DFT results

formula	space group	system	method	remark	effective mass of electrons [mₑ]	expt.
MgZnO2	Cm	-	LDA	-	0.27	-
cubic SrPb2TeO6	Fm-3m	-	PBE	-	0.35	-
KLiH2S2	P-4m2	at 8 GPa	PBEsol	-	0.35	-
rhombohedral In2GaAlO6	R3	-	r2SCAN	-	0.26	-
GaB3N3As	Pmm2	-	PBE+D3(BJ)	-	0.48	-
orthorhombic CdInGaS4	P222	-	r²SCAN+rVV10	-	0.21	-
Pb3S2Se	P31m	-	PBE	-	0.27	-
In4TeSe2S	-	sheet	PBE+D3(BJ)	-	0.20	-
gallium(II) sulfide (GaS)	-	nanosheet	PBE+D3(BJ)	-	0.54	-
14H-silicon carbide	-	-	GFN1-xTB (tight binding)	-	0.63	SiC (phase not stated): electron mass = 0.6 m_e (mean value)
rhombohedral Pb2Sn2S3Se	R3m	under +5.4% shear between [0001] and [1-100]	PBE	-	0.29	-
monoclinic InGaN2	Cm	+3% uniaxial deformation along [100]	PBE	doubtful: the gap is so narrow that the bands may be inverted	0.04	-
tetragonal MgCdSn2P4	I-4	ε_biax = +3% in the (001) plane, all other strains zero	PBEsol	-	0.06	-
HfSnS2Se2	P3m1	-1.5% biaxial strain in the (0001) plane	PBEsol	-	0.43	-
orthorhombic Cd2Zn3Se4Te	Imm2	-	revPBE	-	0.07	-
SnSiO4	Pc	-1% biaxial strain in the (001) plane	LDA	-	0.57	-